Simulation summary

crystal  space group  case  functional  result
D019 Ti3Ga  P63/mmc  +1.5% biaxial strain in the (0001) plane, other dimensions held  DFT-PBEsol  average nearest-neighbour interatomic distance 2.796 angstrom; smallest first-neighbour distance of gallium 2.807 angstrom; d_max from Ga to its first coordination shell 2.852 angstrom
MgZnO2  Pm, #6  +1% (001) biaxial strain  DFT-PBE  E_strain 1.904 meV per atom; mean biaxial stress (tension positive) 3.280 GPa
RbCdCoF5  Imma, #74  -  PBE+U  average volume per atom 17.8 Å³/atom
Ag2InScO4  P-3m1, #164  -  GW (G₀W₀@PBE)  calculated direct gap Eg,dir 2.731 eV
K3ScI6  Fm-3m, #225  -  SevenNet-0 (machine-learned potential)  ΔHf -1.47 eV/atom
TiZn2  Fd-3m  -  DFT-r2SCAN  lowest optical-branch frequency at the BZ center (negative for an imaginary mode) 102.3 cm^-1
In4PAsSb2  P3m1, #156  -0.75% (0001) biaxial strain  DFT-r2SCAN  a 4.400 angstrom; cell length c 14.67 angstrom; calculated density 5.460 g/cm3; average nearest-neighbour interatomic distance 2.677 angstrom; smallest first-neighbour distance of indium 2.564 angstrom; d_max from In to its first coordination shell 2.841 angstrom
CdSn3S4  R-3m  -1.5% uniaxial strain along [0001]  DFT-PBE  average volume per atom 23.9 Å³/atom